Q: What does PBEsol on HSE06 geometries give for the Nb_{Hf}–v_{O} center in monoclinic hafnium oxide (charge -1, spin 1, on the O site with 4 Hf at a mean 2.20 Å, about C1 symmetry, nucleus: O with 3 Hf at 2.04 to 2.13 Å, 3.52 Å from the atom with the most spin) (remark: the sign means little, as η is near 1)?
A: The oxygen-17 quadrupole coupling constant (QCC) is 0.60 MHz.

Task: estimate the r²SCAN on HSE06 geometries result for the Y_{Zr}–Y_{Zr} center in monoclinic zirconia (charge -1, spin 1/2, about C1 symmetry, nucleus: O with 2 Zr at 2.00 to 2.10 Å and 1 Y at 2.18 Å, 2.86 Å from the atom with the most spin) (remark: this charge is never the stable one).
Answer: oxygen-17 quadrupole coupling constant (QCC) 1.39 MHz and Voronoi atomic spin population ρ 0.032 electrons